First-principles data

1. amorphous SiO2 with 4.1 OH per nm², reaction O-H* + MoO2Cl2 → O-MoO2Cl* + HCl at a full inhibitor layer of butyltrihydroxysilane (bound by Si(nBu)(OH)3 + H* → SiC4H11O2* + H2O; 2.8 per nm²), less one molecule per cell,, 1.45 nm² cell: rev-vdW-DF2//r²SCAN+rVV10 (remark: not checked against measurements; one patch of a glass that a learned potential made; the slab has a lower form) transition-state energy relative to the separated reactants -0.34 eV, activation barrier relative to the adsorbed state 0.42 eV, E(adsorbed products) − E(separated reactants) -0.78 eV, ΔE$_r$ for non-interacting reactants going to non-interacting products -0.38 eV